Computed values

formula  system  theory  remark  result
one Au atom on free-standing monolayer h-BN with a single B vacancy, at 2% biaxial tension  -  rev-vdW-DF2 on r²SCAN+rVV10 geometries  the same calculation in r2SCAN+rVV10 missed its lab check  E$_{bind}$ at the most favourable binding site, free-atom reference, positive when bound 3.93 eV; E$_{TS}$ (through-sheet penetration, free atom = 0) -3.28 eV; energy at the most stable site relative to an adatom on the pristine sheet -3.53 eV; saddle-point energy for permeation through the sheet, relative to an adatom on the pristine sheet -2.88 eV
copper (110) surface, bare before adsorption, with 8.4 × 10¹⁴ F atoms/cm² adsorbed  removal of one surface atom as Cu(g), cell area 0.72 nm²  r²SCAN+rVV10  not checked against measurements; an upper bound  E$_{rem}$, lowest value among the sites found, any ligands sourced from the surface 4.39 eV